DFT results

Task: estimate the PET-OMAD-S (machine-learned potential) result for selenium incorporated on the phosphorus sublattice (4-fold site) in trigonal Ag2 P4 Sr3 Zn2 [P-3m1, No. 164] (1 of 16 replaced).
Answer: energy of substitution -0.63 eV

Task: estimate the r2SCAN result for monoclinic C3 Mo1 Nb1 W1 [Pm, No. 6].
Answer: mean atomic volume 10.8 A^3/atom

Task: estimate the r2SCAN result for aluminum incorporated on the germanium sublattice in orthorhombic Co1 Ge1 Ti1 [Pnma, No. 62] (1 of 8 replaced).
Answer: a 6.187 Å, unit cell dimension b 3.808 Å, cell parameter along the c axis 6.940 Å, average nearest-neighbor distance at the 9-coordinate dopant site 2.544 Å and relative change in volume per atom 0.376 %

Q: What does PBEsol give for the (11-20) surface of Sr2CN2F2 [P-3m1] (8.0 Å film)?
A: The surface energy is 0.56 J m-2.

Q: What does EAM (force field) give for Co3Cu4 [R3]?
A: The C44 is 51.42 GPa, the Γ-point frequency of the computational cell's topmost phonon branch is 275.2 cm⁻¹, the Voigt-Reuss-Hill Poisson ratio ν_VRH is 0.300, the longitudinal wave velocity of the polycrystalline aggregate is 4.867 km s⁻¹, the shear sound speed (polycrystalline) is 2.600 km s⁻¹ and the Debye temperature derived from elastic moduli is 383.1 K.

Task: estimate the LDA result for a tetragonal Ag2 I4 Te1(1 0 0) slab [I4/m, No. 87] (12.0-Å-thick slab).
Answer: EA 5.30 eV

Task: estimate the r2SCAN+rVV10 result for orthorhombic Co4 Ge3 Si1 W2 [Amm2, No. 38].
Answer: mean atomic volume 12.9 A^3/atom

Task: estimate the r2SCAN+SOC result for a neutral Pd vacancy (site 4 of 4) in Hf2ZrPd9 [P4/mmm] (24-atom cell, from the pure elements) (remark: doubtful: it includes the strain energy of another functional's geometry).
Answer: formation energy 2.33 eV